Calculated properties

With r2SCAN, we obtain for Zr48IrSi15 (P1) a volume of 21 Å³ per atom.
With r2SCANh, we obtain for CdSn2As2 (R-3m, No. 166) a volume of 25 Å³ per atom.